## cubic CsY(SeO₃)₂ in Pa-3, #205
r2SCAN results
Cs-site Vzz: -7.22 ×10²¹ V/m²
Cs quadrupolar asymmetry parameter ηQ: 0.00
modulus of the cesium nuclear quadrupole coupling e²Qq/h: 0.598 MHz
frequency of the uppermost Cs NQR line: 0.128 MHz
Y-site Vzz: 3.68 ×10²¹ V/m²
Y quadrupolar asymmetry parameter ηQ: 0.00

## TaNiSe5 in Cmcm
r²SCAN+rVV10 results
net spin moment: 0.00 μB per atom

## triclinic Sc₄Ti₃O₁₂ in P-1, #2
r2SCAN results
average Sc Bader charge: 2.11 e
average Ti Bader charge: 2.34 e
average O Bader charge: -1.29 e

## orthorhombic MgMnVO₄ in C222₁, #20
r²SCAN+U results
me*: 11.00 m_e

## triclinic C₁₄H₃₂I₄P₂Se₂ in P-1, #2
r²SCAN+rVV10 results
C44: 7.4 GPa
C55: 5.0 GPa
C66: 5.5 GPa
C14: 0.5 GPa
C15: 0.1 GPa
C16: 1.7 GPa

## rhombohedral Ag₈AuTe₆ in R-3, #148
r²SCAN+rVV10 results
average Ag Bader charge: 0.11 e
average Au Bader charge: -0.14 e
average Te Bader charge: -0.12 e

## C16H16N6O8 in C2
r²SCAN+rVV10 results
theoretical smallest direct gap: 3.50 eV

## triclinic CoTi₃Sn₂(PO₄)₆ in P1, #1
HSE06 results
highest Co on-site moment magnitude within atom-centered spheres: 2.62 μ_B